Computed values

- rhombohedral Si5C3Ge2 (space group No. 160), P = 5 GPa: CHGNet 0.3.0 (machine-learned potential) (remark: doubtful: it relaxed to a cell whose proportions differ from the given one's by over 8%) V/N 13 Å³/atom
- monoclinic MoReTe4 (space group No. 12), -1.2% strain applied along the [010] axis: rev-vdW-DF2 V/N 25 Å³/atom
- rhombohedral GaAlAsSb (space group No. 160): DFT-LDA V/N 25 Å³/atom
- In8GeSiO16 (space group P-1), at 4 GPa: DFT (PBEsol) V/N 12 Å³/atom
- cubic YScIr4 (space group No. 216): optB88-vdW V/N 18 Å³/atom
- tetragonal BaAl2ZrO6 (space group No. 123): DFT (PBEsol) V/N 10 Å³/atom
- CaCdAsBr (space group P-6m2): DFT (PBEsol) V/N 30 Å³/atom
- orthorhombic Zr3Ti4N7 (space group No. 71), under biaxial strain of -1% in the (100) plane: PET-OMat-S (machine-learned potential) V/N 11 Å³/atom